crystal & symmetry & case & method & ω_E (stiffest axis, all other atoms clamped) [cm⁻¹] & Einstein wavenumber along the intermediate principal axis (all other atoms fixed) [cm⁻¹] & single-atom vibrational frequency in the softest direction with all other atoms frozen [cm⁻¹] \\
\hline
4H-SiC & #186 & B_Si–B_Si complex, 4H polytype, charge -1, C1 symmetry, atom: the defect's B with the shorter distance to its nearest C, with 3 C as neighbours & r2SCAN meta-GGA & 731 & 715 & 493 \\